formula  symmetry  case  functional  avg. NN distance rNN [angstrom]  film thickness measured between the outermost atomic centers [angstrom]  minimum interatomic distance [angstrom]
Si2CGe  R3m  (11-20) surface, 6.9 Å film  DFT-PBE  2.014  6.818  1.844